crystal, space group, system, functional, remark, result
amorphous Al₂O₃ with 7.2 OH/nm², -, "reaction SiMe2(tBu)(NMe2) → SiMe2(tBu)* + NMe2* (SiMe2(tBu)(NMe2) = (tert-butyl)(dimethylamino)dimethylsilane), 1.11 nm² supercell", r2SCAN+rVV10, one patch of a glass that a learned potential made; other bonds change too; the slab has a lower form, QTAIM charge of the reacting Al atom at the transition state 2.58 e; QTAIM charge of the reacting O atom at the transition state -1.45 e; QTAIM charge of the reacting Si atom at the transition state 2.80 e; QTAIM charge of the reacting N atom at the transition state -1.33 e
one Sn atom on suspended single-layer 1H-WSe₂ with a pair of neighbouring V_Se in the upper face, -, -, r2SCAN+rVV10, this method missed its lab check, "maximum binding energy over all sites, relative to the free atom (positive = bound) 3.28 eV; saddle-point energy for passing through, measured from the free-atom limit 1.74 eV; formation energy at the most stable site, referenced to bulk Sn 0.12 eV; transition-state energy for passing through the sheet, relative to bulk Sn 5.13 eV; energy at the global minimum site vs. adatom on the pristine sheet -2.29 eV; transition-state energy for passing through the sheet, relative to an adatom on the pristine sheet 2.72 eV"
the (100) surface of non-polar orthorhombic (Pbcn) HfO2, -, "bare, lowest termination found", r2SCAN+rVV10, not checked against measurements, surface energy 2.35 J/m²
the aqueous cleavage of the Si-N bond of Si(NHSiH3)3-NH2 (a cluster model of silicon nitride) by OH⁻ with N(CH3)4⁺, -, "3 further explicit waters, etchant at 1 mol/L, its parts already together, associative path", r2SCAN-D4/SMD//B3LYP-D4, this method missed its lab check, ΔG of the product complex vs. separated reactants (25 °C) -60.7 kJ mol⁻¹
polar orthorhombic (Pca21) Hf0.5Zr0.5O2 with Ti on 6.25% of the cation sites, -, "(111) film at 0% biaxial strain, one quasi-random Hf15Zr15Ti2O64 cell, uniform polarization reversal with oxygen crossing the cation planes, through Pbcm", PBEsol, the same calculation in r2SCAN+rVV10 missed its lab check; real films switch at far lower fields, "Ec (intrinsic, max. path slope, forward) 15.1 MV/cm; Ec (intrinsic, max. path slope, backward) 15.6 MV/cm"
the reaction C2H2* → 2 CH* on Si-terminated CoSi2(111), -, -, harmonic transition-state theory on RPBE//rev-vdW-DF2, the saddle has no imaginary mode on a rigid slab, "log10(kf/s⁻¹) at 200 °C -7.1; log10(kf/s⁻¹) at 300 °C -3.5; log10(kf/s⁻¹) at 400 °C -1.0; log10 kb (s⁻¹ per site, unit coverages) at 300 °C 13.1; log10 of the reaction probability per gas-surface collision at 300 °C -5.3"
amorphous SiO₂ with 4.1 OH/nm², -, "band of the Hf-N stretch of N bonded to two C and Hf (mixed with the rock of CH3 bonded to N; the higher in wavenumber of 2 such; one mode per cell) at the reacting site before the step O-H* + O-Hf(C5H5)(NMe2)2* → (O)2Hf(C5H5)(NMe2)* + HNMe2 (earlier: HfCp(NMe2)3 binds at O-H and loses NMe2 as HNMe2), cell area 1.5 nm²", r2SCAN+rVV10, "one small patch, and a learned potential made the glass", average bond length for the stretching mode 2.006 angstrom; longitudinal Cartesian force constant between the bonded atoms 19.8 eV/Å²; relative weight of the specified vibration in the band 42 %
"Ga₀.₇₅Sc₀.₂₅N:In (12.5 cat%), layered hexagonal structure with the layers fixed flat", -, "cell and ions relaxed to zero stress, single Ga₃₀Sc₁₂In₆N₄₈ SQS cell", HSE06 on r2SCAN+rVV10 geometries, not checked against measurements, "ΔEv relative to wurtzite (anion alignment) 0.71 eV; LUMO level relative to the wurtzite phase's LUMO, aligned at the anions 0.01 eV"
As2Se3, C2/m, interstitial Ti, r2SCAN+rVV10, the spin is unsure; a lower state may be missing; the guest may have taken a host atom's site, unpaired-spin count for q = +4 0.0; unpaired-spin count for q = +3 1; unpaired-spin count for q = +2 0.0
intact O₂ molecule in the interstitial space of amorphous In–Ga–Zn oxide (In/Ga/Zn = 5/1/6), -, "at a site beside a void where it rests at charge 0 as a triplet O2 molecule, with O bonded to In at 2.64 Å, and O bonded to Zn at 2.29 Å, Zn at 2.38 Å, Fermi level at the conduction band minimum, against O2 gas", HSE06 (relaxed in HSE06), "a learned potential made the glass; not checked against measurements, and a related check on crystals missed; without dispersion; one site in one model; includes a lasting rearrangement of the glass", formation energy in charge state -1 0.64 eV; formation energy in charge state -2 -0.16 eV
hafnon (HfSiO₄), -, "Ge replacing Hf (Ge_Hf), chemical potentials referenced to the elemental phases", r2SCAN with HSE06 band edges, not checked against measurements, defect formation energy with EF halfway between the VBM and CBM 9.04 eV; thermodynamically stable charge state at EF = E_VBM + Eg/2 0.00 e
H_O in low-density a-InGaZnO₄ (5.53 g/cm³), -, average over sites, HISS, "a learned potential made the glass; not checked against measurements; leaves out levels buried in the valence band, so may be too shallow; some of its traps are shallow in r2SCAN, and may ionise in a larger cell", "occupied Kohn–Sham defect level relative to the CBM, q = -1 -1.57 eV"
"O_S in freestanding 1L MoS₂ (2H phase, biaxial strain ε = +2%)", -, -, r2SCAN+rVV10, not checked against measurements, "formation energy of the neutral defect, referenced to O₂ gas and α-S -1.07 eV"
"Rh-on-Rh(111) thermal ALD (pulse sequence: Rh(acac)3, O₂, H₂)", -, "doses: 10 Pa for 2 s then 100 Pa for 10 s then 100 Pa for 10 s, with 5 s purges, acac: acetylacetonate", a mean-field microkinetic model on rev-vdW-DF2 (worse than guessing on published processes), "this model missed its lab check; the model has no sink for the precursor's carbon, so any that stays limits growth; self-limited growth", net Rh gain per ALD cycle at a substrate temperature of 200 °C 0.81 atoms/nm²; net Rh gain per ALD cycle at a substrate temperature of 300 °C 0.73 atoms/nm²; net Rh gain per ALD cycle at a substrate temperature of 400 °C 0.58 atoms/nm²
Ta, Im-3m, "under uniaxial tension along [221], all other stress components relaxed", PBEsol, -, true stress at 1% elongation 1.98 GPa; true stress at 2.5% elongation 4.76 GPa; true stress at 5% elongation 8.92 GPa; true stress at 7.5% elongation 11.4 GPa; true stress at 10% elongation 13.1 GPa; true stress at 12.5% elongation 15.4 GPa
wurtzite AlN co-doped with Mg (8.33% of cation sites) and Zr (8.33% of cation sites), -, "(0001) film, biaxial strain ε = +2%, one quasi-random cation arrangement in an Al₄₀Mg₄Zr₄N₄₈ cell", PBEsol, the same calculation in r2SCAN+rVV10 missed its lab check, "electronic dielectric constant in the basal plane 5.03; electronic contribution-only relative permittivity ε∞,33, 3 ∥ c 5.32"
"bcc W(110) with a flat, clean surface", -, 114 Å² surface cell, LAK + Boltzmann transport, the same calculation in r2SCAN missed its lab check, "degree of diffuse electron scattering, 1 - p (0 when purely specular) 0.028; one surface's contribution to (ρ − ρ0)d in a thick film, averaged over all current directions 0.46 μΩ cm nm; surface-scattering contribution to the resistivity–thickness product per surface, thick-film limit, current along [001] 0.40 μΩ cm nm; surface-scattering contribution to the resistivity–thickness product per surface, thick-film limit, current along [1-10] 0.51 μΩ cm nm; diffuse scattering fraction 1 - p before relaxation (0 for specular scattering) 0.030; resistivity size-effect coefficient per surface, Δρ × t, thick-film limit, diffuse limit (p = 0) 16.32 μΩ cm nm"
polar orthorhombic (Pca21) HfO2 with Gd on 3.12% of the cation sites and Nb on 3.12% of the cation sites, -, "stress-free, one quasi-random Hf30GdNbO64 cell, lowest unconstrained path found for polarization reversal in 32 formula units", r²SCAN, not checked against measurements, polarisation switching barrier 62.2 meV per formula unit
acac-release step BH₂OC(CH₃)(CHC(CH₃)(O))* ⟶ acac* + BH₂* at the Co(0001) surface, -, acac: acetylacetonate, rev-vdW-DF2, not checked against measurements, "reaction energy E_rxn, non-interacting separate adsorbates 0.38 eV"
Al₇BN₈, Cm, "Ta replacing B (Ta_B), alloy with an ordered atomic arrangement", HSE06, -, emission linewidth at 300 K for hole capture by the +1 charge state 0.66 eV
clean RuAl(110), -, "C atom (bonded to N and 3 C) of intact adsorbed tBuNH2, coverage 1.00 × 10¹⁴ cm⁻²", r2SCAN ΔSCF on r2SCAN+rVV10 geometries, "its lab check passed, but had no case like this; the hole is probably overscreened in this small cell", "C 1s binding energy (referenced to the Fermi level, calibrated to one measured line) 286.55 eV"
"ZnO(0001) (wurtzite, hydroxylated, 5.6 bridging OH/nm²)", -, "Al atom (in AlCl2; bonded to 2 Cl, and to 2 O of the surface) of the adsorbed product of the step O-H* + AlCl3 → O-AlCl2* + HCl, coverage 0.92 × 10¹⁴ cm⁻²", PBEsol ΔSCF on r2SCAN+rVV10 geometries, "its lab check passed, but had no case like this; the slab has an unscreened polarization field; the slab's own field lowers the top's lines by roughly 0.2 eV against the substrate's; its calibration, in a metal, may not carry over; the product may have lower forms", Al 2p3/2 core-electron binding energy (CEBE) from the adsorbate-free substrate's vacuum level on a scale anchored to one measured line 77.27 eV
reaction Ru(MeCp)2(g) + 24 N2O(g) → Ru(s) + 12 CO2(g) + 7 H2(g) + 24 N2(g), -, -, rev-vdW-DF2, "this method missed its lab check, putting depositions too far uphill", "ΔEel for the reaction -53.92 eV; ΔrG at 200 °C, pi = 1 bar for every gas -68.26 eV; ΔrG at 300 °C, pi = 1 bar for every gas -70.77 eV; ΔrG at 400 °C, pi = 1 bar for every gas -73.35 eV"
beta-Ga2O3, C2/m, "Au on Ga's site, on the 4i site with 6 O neighbours at a mean 2.00 Å", r2SCAN with HSE06 band edges, such peaks were too low in GaN, peak emission energy Eem for hole capture at charge 0 (if radiative) 1.28 eV
"unpassivated, adsorbate-free Si(001) surface, 2×1", -, "reaction AsH3(g) → AsH2* + H* (dissociative adsorption; AsH2 goes to the Si atom and H to the P atom) at the two atoms of one dimer (bare Si and bare P), 2.36 nm² surface cell", r2SCAN+rVV10, -, "zero-point vibrational energy (ZPVE) correction to the TS energy, relative to the separated reactants -0.02 eV; zero-point energy correction to the reaction energy from the separated reactants to the product 0.08 eV"
"SiMe2(NMe2)2 adsorbed on hydroxylated anatase TiO2(001), with 4.7 terminal OH per nm²", -, "coverage 0.78 per nm², intact", RPBE-D3//r2SCAN+rVV10, "not checked against measurements; the real surface's reconstruction is left out; at best metastable, as a reacted form is lower in r2SCAN+rVV10", ΔE_ads (negative means binding) -0.98 eV
"HexSH adsorbed on Si0.5Ge0.5(100)-(2×1), with one H on each dimer atom", -, "intact molecule, surface coverage 0.82 nm^-2", rev-vdW-DF2//r2SCAN+rVV10, not checked against measurements; one random arrangement of the alloy, ΔE_ads (negative means binding) -0.50 eV
clean molybdenum (110) surface, -, "reaction phenol → C6H5O* + H* (by C-H scission), 1.12 nm² supercell", r2SCAN+rVV10, this method missed its lab check on barriers, ΔE‡ (from the adsorbed state) 0.95 eV; TS energy relative to separated reactants -2.05 eV
CsCl-type TlMg, -, after r2SCAN structural relaxation, r2SCAN with spin–orbit coupling, -, "product of bulk resistivity and electron mean free path, ρ₀λ, for constant mean free path 10.1 ×10⁻¹⁶ Ω m²"
CaNi2Si, P63/mmc, r2SCAN structure, r²SCAN, -, "ρλ along the a axis at constant λ 7.34 ×10⁻¹⁶ Ω m²; resistivity–mean free path product for transport along c, constant-λ approximation 35.6 ×10⁻¹⁶ Ω m²; ρλ (constant λ, from direction-averaged σ) 9.98 ×10⁻¹⁶ Ω m²"
fourth intermediate in the aqueous cleavage of the Si-N bond of Si(NH2)2-NH in the ring Si(NH2)2NH(SiH2NH)2 (a cluster model of silicon nitride) by HF, -, "3 further explicit waters, etchant at 1 mol/L, associative path; at this point: adduct", ωB97M-V/SMD//B3LYP-D4, -, Wiberg index of the scissile Si–N bond to the leaving group 0.38; intrinsic atomic orbital (IAO) charge on the Si center 1.77 e; IAO atomic charge on the departing N atom -0.96 e; Si–F Wiberg index for the newly created bond 0.48
bulk crystalline ZrF₄, C2/c, "etch reaction ZrF4(s) + 3 H(Me2amd)(g) → ZrF(Me2amd)3(g) + 3 HF(g) (Me2amd = N,N'-dimethylacetamidinate)", rev-vdW-DF2//r2SCAN+rVV10, only r2SCAN+rVV10 has a lab check's verdict, overall ΔE per removed atom 3.37 eV